Calculated properties

crystal, symmetry, system, method, median mean free path of heat-carrying phonons [nm], κ-weighted median phonon speed [km/s], median relaxation time τ of the heat carriers [ps]
Al3NO3, #62, at 600 K, DFT (r2SCAN), 40, 6.6, 5.9